First-principles data

At the HSE06-D3(BJ)//r2SCAN+rVV10 level, the etch step *AsH + HCl(g) → Cl (on 1 Ga) + *AsH-H (HCl splitting its H-Cl bond; once the site has reacted with 1 HCl) on bare (110)-oriented GaAs substrate (1.35 nm² slab model) (remark: not checked against measurements; a barrierless path may exist) shows an activation barrier (from the adsorbed state) of 0.91 eV, a transition-state energy (relative to the separated reactants) of 0.16 eV and a reverse barrier of 0.61 eV. At the HSE06 on r2SCAN geometries level, GaP (space group F-43m) doped with Si to 1.5×10²¹ cm⁻³ (6.25% substitution of Ga) (periodic charge-neutral doping, pristine r2SCAN lattice constants, SOC not included) (remark: not checked against measurements) shows a Fermi level above the conduction band edge (undoped host with as many electrons in rigid bands) of 0.336 eV and a density of states at the Fermi level (undoped host with as many electrons in rigid bands) of 8.9e+21 per eV per cm³. At the HSE06 level, O_i defect in amorphous In-Ga-Zn oxide, cation ratio In:Ga:Zn = 3:1:2 (site hosting a peroxo group at defect charge 0, one O neighboring Zn at 1.93 Å and In at 2.44 Å, its partner three In at 2.27, 2.31 and 2.32 Å, Fermi level at the bottom of the conduction band, with respect to 1/2 O₂) (remark: a learned potential made the glass; not checked against measurements, and a related check on crystals missed; one site in one model) shows a formation energy (charge 0) of 1.15 eV. According to r2SCAN on r2SCAN+rVV10 geometries, a surface Si atom (bonded to Co, and to O and 2 Cl of the adsorbate; 1.2 Å above the adsorbate-free surface's top heavy atom) beside reacted WOCl4 (split into Cl2OW (on Co and Si), Cl (on Si) and Cl (on Co and Si)) on bare CoSi2(111), ending in a Si-Co-Si trilayer (coverage 0.91 per nm²) (remark: other products may be lower) has a Bader charge of Si (ground state) of 2.00 e and a Bader charge of Si (with the core hole, counting its charge) of 1.46 e. At the r2SCAN ΔSCF on HSE06 geometries level, an O atom (bonded to 2 Si at 1.63 Å with an angle of 169°; 4.6 Å from the defect's centre; 0.2 Å into the Si from the Si/SiO2 interface at the channel's lower face) at an O vacancy (charge 0; 2.3 Å into the amorphous SiO2 from the SiO2/Hf0.5Zr0.5O2 interface nearest the channel's lower face) in a stack of Hf0.5Zr0.5O2/SiO2 on Si(001) (remark: atoms' shifts narrowly missed their lab check; one small model of the interface; includes a wider rearrangement of the stack; includes this model's interface dipole) shows a core-level O 1s binding-energy shift (relative to the mean line inside the amorphous SiO2 on the channel's upper face without the defect) of -1.12 eV. At the r2SCAN+rVV10 level, F/Si(111), coverage 19.5 F nm⁻², adsorbed on the clean 2×2 adatom/rest-atom reconstruction (A = 1.53 nm² per surface cell) (remark: a rebuilt layer, which a real surface needn't reach; from a provisional projection) shows a mean ICOHP of the intact back bonds to Si before the modification (lifted surface Si bonded to 3 F of the added atoms) of -5.29 eV and a mean ICOHP of the intact back bonds to Si after the modification (lifted surface Si bonded to 3 F of the added atoms) of -6.23 eV. According to r2SCAN ΔSCF on r2SCAN+rVV10 geometries, a surface Hf atom (bonded to 4 O and 2 F, and to N of the adsorbate; 1.1 Å below the adsorbate-free surface's top heavy atom) beside intact adsorbed NF3 on fluorinated monoclinic HfO₂(001) with 7.6 × 10¹⁴ bridging F atoms/cm² (adsorbed at an areal density of 0.95/nm²) (remark: its lab check passed, but had no case like this; one of several forms of this termination; the surface is metastable, as it has a lower form; at best metastable, as a reacted form is lower; less sure for a transition metal in a compound) has a core-level Hf 4f7/2 binding-energy shift (relative to the substrate's own line) of 0.15 eV, an initial-state part of the Hf 4f7/2 shift (relative to the substrate's own line) of -0.16 eV and a final-state (screening) part of the Hf 4f7/2 shift (relative to the substrate's own line) of 0.31 eV. At the r²SCAN level, self-trapped holes (a peroxide at charge +2) in amorphous Ga-Zn oxide (Ga:Zn = 1:5) (on atoms near (within a few Å of) an O site of the highest valence state, which started with one Ga bond of 1.89 Å and Zn bonds of 2.02, 2.08 and 2.16 Å) (remark: a learned potential made the glass; not checked against measurements, and a related check on crystals missed; one site in one model) shows a transition level below conduction band (+2/0) of 1.27 eV and a transition level above valence band (+2/0) of 0.10 eV. According to one-shot HSE06 on r2SCAN+rVV10 orbitals and geometries, a free-standing (101) film of 8 cation layers cut from polar orthorhombic (Pca21) Hf0.5Zr0.5O2 (polar axis c, Hf and Zr in alternate planes, with 1 × (O replaced by NH) on each face per 37 Å² cell) (remark: not checked against measurements; includes the effect of the field from its faces' net charge; the bare film is only metastable; it may have no barrier to the lower form; only metastable) has an energy change from the bare film (per O replaced by NH, taking up NH3 and giving off H2O, negative if favorable) of 0.915 eV. According to ωB97M-V/SMD//B3LYP-D4, Si–Ge bond cleavage in SiH₂(GeH₃)-GeH₃ (a cluster model of SiGe) by aqueous F⁻ in the presence of NH₄⁺ (3 more waters included explicitly, 1 mol dm⁻³ etchant with its components already associated, proceeds associatively, not by the lowest path found) (remark: this method missed its lab check; rough, as a constrained structure stands in for a saddle; ωB97M-V's barriers for Ge and SiGe are far above those from measured etch rates) has a Gibbs energy barrier at 25 °C (largest rise from the reactants or any minimum reached first) of 98.8 kJ/mol. According to HISS, B on Mg's site in MgO [Fm-3m] (net spin 1 μB at charge 0 and 0 μB at charge -1) (remark: a lower electronic state was found; one vibration describes it poorly; such values missed their lab check) has a Huang Rhys factor (charge 0, from the geometry of charge -1) of 39, an effective phonon energy (charge 0, along the 0/-1 configuration coordinate) of 79 meV, a Huang Rhys factor (charge -1, from the geometry of charge 0) of 37, an effective phonon energy (charge -1, along the 0/-1 configuration coordinate) of 50 meV and an emission width at 0 K (hole capture at charge -1) of 0.57 eV. At the r²SCAN level, the vacancy-Te pair (V_{In}–Te_{As}) in CuAu-I ordered In₀.₅Ga₀.₅As [P4̄m2] (chemically ordered alloy, most stable configuration at every charge state) (remark: not checked against measurements) shows a relaxation volume (charge -2, Fermi level at the valence band top) of -15.4 Å³, a relaxation volume (charge -2, Fermi level at the conduction band bottom) of -46.2 Å³, a slope of the formation energy with tensile biaxial strain in the (001) plane (charge -2, Fermi level at the valence band top) of 151 meV/%, a slope of the formation energy with tensile strain under uniaxial stress along [100] of the tetragonal cell (charge -2, Fermi level at the valence band top, minimum over orientations) of 68 meV/% and a slope of the formation energy with tensile strain under uniaxial stress along [100] of the tetragonal cell (charge -2, Fermi level at the valence band top, maximum over orientations) of 81 meV/%.